Calculated properties

formula; system; theory; remark; result
diamond (carbon); nearest-neighbor C_i–S_C pair, charge +2, C1 symmetry, local vibrational mode: the 3rd highest of 3 found about its light atoms, mostly of atoms other than the defect's C; HSE06 at r2SCAN's lattice; -; harmonic vibrational frequency 1521 cm^-1
amorphous HfO2 slab bearing 6.7 OH per square nanometer of surface; "band of the O-H stretch of hydrogen-bonded OH bonded to two Hf (the lower in wavenumber of 2 such; one mode per cell) at the reacting site after the step O-H* + O-HfCl3* → (O)2HfCl2* + HCl (earlier: HfCl4 binds at O-H and loses Cl as HCl), A_cell = 1.2 nm²"; PBEsol; "such values missed their lab check in r2SCAN+rVV10; one small patch, and a learned potential made the glass; the product may have lower forms"; harmonic frequency 3389 cm^-1